DFT results

PBEsol on HSE06 geometries run on cubic In2O3, Mo_In-Va_In complex, charge +1, spin 1/2, on the In site with 6 O at a mean 2.18 Å and the In site with 6 O at a mean 2.19 Å, about C1 symmetry, nucleus: In with 6 O at 2.11 to 2.22 Å, 2.16 Å from the atom with the most spin (remark: this charge is never the stable one; the isotropic part lacks core polarization) finished: isotropic hyperfine coupling constant a_iso for ¹¹⁵In = -131 MHz, axial hyperfine parameter b for indium-115 (with A∥ = a + 2b) = -1.62 MHz
DD-PBE0 on HSE06 geometries run on InP, Mg_In-Va_P complex, charge +1, spin 1/2, about C3v symmetry, nucleus: In with 4 P at 2.55 to 2.59 Å, 4.02 Å from the atom with the most spin, mean of 6 alike (remark: this charge is never the stable one; the isotropic part lacks core polarization) finished: isotropic hyperfine coupling constant a_iso for ¹¹⁵In = 43.3 MHz, axial hyperfine parameter b for indium-115 (with A∥ = a + 2b) = 2.52 MHz
r²SCAN on HSE06 geometries run on InGaZnO4 (P2/m, No. 10), Hf_In-Va_In complex, Ga and Zn ordered in rows, charge -1, spin 1/2, on the In site with 6 O at a mean 2.19 Å and the In site with 6 O at a mean 2.19 Å, about C1 symmetry, nucleus: In with 6 O at 2.11 to 2.26 Å, 3.99 Å from the atom with the most spin (remark: the isotropic part lacks core polarization) finished: isotropic hyperfine coupling constant a_iso for ¹¹⁵In = -8.81 MHz, axial hyperfine parameter b for indium-115 (with A∥ = a + 2b) = 0.20 MHz